Computed values

* P on Si's site near the interface of SiO2 on the polar faces of 4H-SiC, 5.8 Å into the 4H-SiC from interface 1, the Si face, (0001), of 4H-SiC against SiO2: HSE06 (remark: one site in one model; shallow levels aren't counted) energetically favoured defect charge q throughout the energy gap of 4H-SiC 1 e